First-principles data

## amorphous mixed oxide of indium, gallium and zinc in the atomic proportions 4:1:1, Ga atom (bonded to 4 O; 2.85 Å from the defect) at interstitial H (charge +1; as a hydroxyl; nearest metals Zn at 2.4 Å, Zn at 2.5 Å, In at 2.6 Å, Ga at 2.6 Å and Ga at 2.8 Å)
r²SCAN results
remark: not checked against measurements; a learned potential made the glass; without the cell's charged background, about 0.2 eV higher per unit of positive charge; with the core hole its sign may differ
Ga 1s binding energy shift in the initial-state approximation, relative to the Ga mean in the pristine film: 0.14 eV
ΔE_B(Ga 1s, initial state) with respect to the same site in the defect-free cell: 0.11 eV

## pristine W(110), W atom (in Cl4W; bonded to 4 Cl, and to 4 W of the surface) of reacted WCl6 (split into Cl4W (on W) and 2 × Cl (on W)), adsorbate coverage of 0.88 per nm²
r2SCAN on r2SCAN+rVV10 geometries results
remark: other products may be lower
ground-state q_Bader(W): 0.93 e
atoms-in-molecules (AIM) charge on W with the core vacancy present and its charge counted: 0.53 e
adsorbate Bader electron gain in the core-hole state (overstates charge transfer): 1.24

## [Sb(C2H3O2)(OH)5]⁻(aq), octahedral, singlet, ligand bound by 1 carboxyl O; ligand, in any protonation state: acetate
B3LYP-D4/C-PCM with no outer waters results
d(O–H) of the most positively charged hydrogen: 0.971 Å
vibrational ZPE: 308.0 kJ mol⁻¹
antimony coordination number (CN): 6

## CH3CH(CH3)OH adsorbed on Cl-precovered Ir(111) with 7.8 Cl atoms per nm², slab area 1.03 × 10⁻¹⁴ cm² per cell
rev-vdW-DF2 results
remark: this method missed its lab check on clean surfaces; the layer rearranges into a higher form than its reference, and a lower one may exist; the search may have missed a lower arrangement of the layer
adsorption energy E_ads (negative = bound): -0.50 eV
change in E_ads with respect to the pristine surface (positive = less strongly bound): 0.36 eV